The reaction CH3* + H* → CH4(g) (recombinative desorption) at two neighbouring rebonded atoms at a step's foot (Si-CH3 and Si-H) on otherwise Cl-covered Si(001)-2×1 with rebonded SB steps (4.73 nm² cell) was studied in r2SCAN+rVV10 (remark: a state with two lone dangling bonds may have a lower, spin-polarized form), where its ZPE(separated products) − ZPE(initial state) equals -0.01 eV.
The reaction B-N + HF → B-F + H-N of one molecule with one B-N bond in threefold-coordinated (sp²) amorphous BN (at one 1.48 Å bond picked for a low transition state, with the attacked B bonded to 3 N, and the leaving N to 3 B at angles of 102° and 143° to the bond) was studied in r2SCAN+rVV10 (remark: the glass is a bond-switching model; other bonds change too), where its ZPE(products) − ZPE(free reactant molecule) − ZPE(empty glass) equals 0.15 eV.